Crystal, Space group, Case, Theory, Remark, Result
gaseous Zr(NCO)(NMe2)3, -, name: tris(dimethylamido)(isocyanato)zirconium, ωB97M-V//ωB97X-D3(BJ), -, E(cation//cation) − E(cation//neutral) -0.83 eV
HfZrO4, Pc, "Ta on Hf's site next to interstitial H, net spin 1 μB at charge -1 and 0 μB at charge -2, in a metastable form at charge -1", HSE06, a lower electronic state was found; such values missed their lab check, "lattice relaxation energy in charge state -1, starting from the relaxed structure of charge state -2 1.18 eV; Huang–Rhys factor in charge state -1, starting from the geometry of charge state -2 49; effective phonon energy ħΩ in charge state -1, along the -1/-2 configuration coordinate 20 meV; lattice relaxation energy in charge state -2, starting from the relaxed structure of charge state -1 1.15 eV; Huang–Rhys factor in charge state -2, starting from the geometry of charge state -1 40; effective phonon energy ħΩ in charge state -2, along the -1/-2 configuration coordinate 24 meV"
3C-SiC, -, "copper substitutional on silicon, 3C polytype, charge +1, spin 1, about C3v symmetry, nucleus: Si with 4 C at 1.88 to 1.89 Å, 3.06 Å from the atom with the most spin, mean of 3 alike", PBEsol on HSE06 geometries, the isotropic part lacks core polarization, Fermi-contact hyperfine coupling a for silicon-29 5.67 MHz; anisotropic part b of the silicon-29 hyperfine interaction (where A∥ = a + 2b) 0.11 MHz
diamond-cubic Ge, Fd-3m, "S on Ge's site next to a vacancy of Ge, at the measured lattice, charge +1, spin 1/2, about Cs symmetry, nucleus: Ge with 4 Ge at 2.44 to 2.48 Å, 5.85 Å from the atom with the most spin, mean of 2 alike", PBEsol on HSE06 geometries, "probably depends on the cell's size; sensitive to the k-mesh; rough, as it's sensitive to the k-mesh; the isotropic part lacks core polarization", isotropic ⁷³Ge hyperfine constant -7.56 MHz; anisotropic ⁷³Ge hyperfine coupling constant b (A∥ = a + 2b) -1.95 MHz
Pd, Fm-3m, "interstitial He, most stable site, He next to 6 Pd", r2SCAN, "run without spin, though r2SCAN would give the crystal moments", d_min(He-Pd) 2.12 Å; d(He–nearest ideal Pd site) 1.96 Å
otherwise H-covered Si(110), -, "band of the bend of GeH bonded to Ge and two Si (2 modes per cell) at the reacting site after the step BH3(g) → BH2* + H* (at two bonded surface atoms (bare Ge and bare Ge)), 1.3 nm² cell", r²SCAN+rVV10, the product may have lower forms, intensity-weighted harmonic frequency ΣI_iω_i/ΣI_i 576 cm⁻¹; ω_harm (D in place of H) 412 cm⁻¹
HfN, Fm-3m, "free-standing 0.6 nm diameter [110] nanowire, 8 atoms per repeat, as Hf4N4", r2SCAN, "magnetic here, unlike the bulk, perhaps spuriously", mean bond-length relaxation (d_relaxed − d_ideal)/d_ideal from the ideal cut -4.5 %; largest center-to-center distance between atoms across the nanowire 5.0 Å
OsAl, #221, "freestanding 3.15 nm thick membrane with (100) surface orientation, made, 21-atomic-layer slab with two Al-terminated surfaces", PBEsol on rescaled r²SCAN geometries, not checked against measurements, "energy per atom relative to the bulk crystal at 0 K (excess atoms referenced to Al metal) 0.057 eV per atom; nominal-area surface energy γ (0 K, excess atoms at the chemical potential of bulk Al metal) 1.08 J m-2"
gaseous Ir(O2CH)3, -, name: tris(formato)iridium, G0W0@ωB97X-D3(BJ)//ωB97X-D3(BJ), not checked against measurements, "ionisation energy of occupied level 13, counted from the highest, degenerate levels grouped 20.8 eV; ionisation energy of occupied level 14, counted from the highest, degenerate levels grouped 21.2 eV; ionisation energy of occupied level 15, counted from the highest, degenerate levels grouped 31.1 eV; ionisation energy of occupied level 16, counted from the highest, degenerate levels grouped 34.3 eV"
intermediate in the aqueous cleavage of the Ge-Ge bond of GeH(OH)2-GeH3 (a cluster model of germanium) by water (helped by H3PO4), -, "3 further explicit waters, etchant at 1 mol/L, direct path with no adduct; at this point: with the bond broken and a new group on the center", ωB97M-V/SMD//B3LYP-D4, -, IAO atomic charge at the Ge centre 1.51 e; leaving-germanium IAO charge -0.36 e
amorphous In-Ga oxide (In:Ga = 1:1), -, "O atom (bonded to 1 In and 2 Ga; 2.65 Å from the defect) at an O vacancy holding one H (charge +1; as H on metal; the missing O was bonded to 1 In and 2 Ga; nearest metals Ga at 1.9 Å, Ga at 1.9 Å, In at 2.4 Å, In at 3.4 Å and Ga at 3.5 Å)", r2SCAN, "not checked against measurements; a learned potential made the glass; without the cell's charged background, about 0.2 eV higher per unit of positive charge; with the core hole its sign may differ", initial-state O 1s core-level shift (CLS) from the mean O binding energy in the defect-free film 0.62 eV; initial-state O 1s core-level binding energy shift relative to the same atom in the defect-free structure 0.22 eV
amorphous In-Ga-Zn-O (In:Ga:Zn = 1:4:1), -, "Ga atom (with a share of the trapped electrons; neighbours O at 1.87, 1.89 and 2.09 Å; nearest metal Zn at 2.47 Å; 1.49 Å from the defect) at an O vacancy (charge 0; the missing O was bonded to 1 In, 2 Ga and 1 Zn; nearest metals Ga at 1.5 Å, Zn at 1.7 Å, Ga at 2.3 Å, In at 2.3 Å and Ga at 3.5 Å)", LAK ΔSCF on r²SCAN geometries, not checked against measurements; a learned potential made the glass, ΔEB(Ga 2p) with respect to the pristine-film Ga average -0.69 eV